First-principles data

- ScZrNO2 [I212121], at 8 GPa: DFT-PBEsol volume 11.8 Å³/atom
- CoLi₇ [Fm3̄m]: DFT-r2SCAN (remark: not the ground state; doubtful) shear modulus (Hill average) 10.47 GPa, Young's modulus (Hill average) 26.32 GPa, elastic constant C11 24.25 GPa, elastic constant C12 14.96 GPa, elastic constant C44 17.88 GPa, Poisson's ratio (Hill average) 0.257
- La4RhAg3 [Pmm2]: DFT-PBEsol formation energy -0.34 eV/atom
- HfTi5Ga4 [P4/m], on the lattice of HfTi5Si4: DFT-r2SCAN density of states within about 0.2 eV of the Fermi level 1.161 states/eV per atom
- C₁₈H₁₄O₂Se₂ [P1̄], +3% biaxial strain in the (001) plane: r2SCAN+D3(BJ) volume 10.9 Å³/atom
- Ag₂AuNi [P4/mmm], at 3 GPa: DFT-r2SCAN (remark: doubtful: the average over energy may be far from the value at the Fermi level itself, and can even change the other way) density of states within about 0.2 eV of the Fermi level 0.574 states/eV per atom
- MgTiO3 [Cmcm]: AM05 hole mass (harmonic mean over directions) 0.757 m_e
- CaSiCl6 [R-3]: DFT-HSE06 calculated smallest direct gap 4.989 eV, hole mass (harmonic mean over directions) 4.718 m_e
- CrCsH₆MgRb [P3m1], spins alternating (10-11) planes: DFT-PBEsol largest spin moment on one atom 1.497 μB, energy relative to the ferromagnetic start 1.27 meV per Cr atom
- Ag₄SrZn [P6̄m2], +2% biaxial strain in the (0001) plane: DFT-r2SCAN strain normal to the (0001) plane -1.602 %
- AsPSiZn [Cc]: DFT-r2SCAN calculated smallest direct gap 1.432 eV
- Au5Ga3 [P4/mmm]: MACE-MPA-0 (machine-learned potential) formation energy -0.12 eV/atom